## tetragonal U2Ru2Sn(100) (P4/mbm, #127), thickness t = 11.2 Å
r²SCAN+SOC results
workfunction: 3.3 eV

## CaScSe2 (P4/mmm)
MACE-MPA-0 (machine-learned potential) results
stiffness matrix element C44: 28.81 GPa
isotropic Poisson ratio (VRH): 0.235
longitudinal wave velocity of the polycrystalline aggregate: 5.031 km/s
aggregate shear-wave velocity VS: 2.961 km/s
Debye temperature (elastic): 342.4 K

## hexagonal Zr6GaAl (P-6m2, #187), neutral missing Zr atom (V_Zr) (site 2 of 2), supercell of 24 atoms
r²SCAN results
average outward movement of the atoms coordinating the defect site: -0.060 Å
maximum atomic displacement in the host lattice: 0.253 Å

## tetragonal ScIn4N5 (I4/m, #87)
GGA-PBEsol results
bulk elastic modulus: 185 GPa

## orthorhombic Rb2CuVS4(010) (Fddd, #70), thickness t = 16.6 Å
r²SCAN results
conduction band minimum below the vacuum level: 3.7 eV

## orthorhombic BaSrO2 (Cmmm, #65)
r²SCAN+D4 results
V/N: 25 A^3/atom

## cubic PdTl2Br6 (Fm-3m, #225)
r²SCAN results
average electron effective mass: 0.40 mₑ

## tetragonal BaZn3Ga4 (P4/mmm, #123), neutral missing Ba atom (V_Ba), supercell of 32 atoms
SG4 results
N(E) within ~0.4 eV of EF: 0.414 states/eV per atom